| Compound | Space group | System | Method | Remark | Result |
|---|---|---|---|---|---|
| Mn₃Al₂B₂ | Cmmm | - | r2SCAN | - | net spin moment 0.00 μB/atom |
| Mn₃Co₃Ga₂ | Pmmm | (0 0 1) surface | RPBE | on the MnCo side of (001), next to Co and Mn | activation barrier Ea for N₂(ads) dissociation calculated with the RPBE functional 1.28 eV; activation barrier Ea for dissociating gaseous N₂ on the surface, calculated with the RPBE functional 0.73 eV; RPBE dissociative adsorption energy of N₂ (adjacent fragments) -1.58 eV; RPBE transition-state energy for N₂ dissociation 0.726 eV |
| WPd₇ | I4/mmm | - | PBEsol | - | net spin moment 0.00 μB/atom |
| Pr₅Si₃ | I4/mcm | (0 0 1) surface | r2SCAN | - | work function φ 3.24 eV |
| LiTl₇Sn₈P₈S₃₂ | P1 | - | HSEsol | - | calculated band gap with SOC 2.13 eV; D_calc 4.44 g/cm³; energy above the lowest-energy combination of other phases 11 meV atom⁻¹ |
| Nb3Tc | P4/mmm | (212) surface | r2SCAN | - | surface energy per unit area 2.84 J m-2 |
| Cu₃AsS₄ | Pmn2₁ | neutral Cu monovacancy, Cu-rich | r2SCAN | - | defect formation enthalpy ΔHf 0.47 eV |
| LaCo₂Ge₂ | I4/mmm | (0 0 1) surface | the study of adsorption in BEEF-vdW (on RPBE's structures) | - | Bayesian error estimate σ for the adsorption energy of hydrogen (BEEF-vdW) 0.08 eV |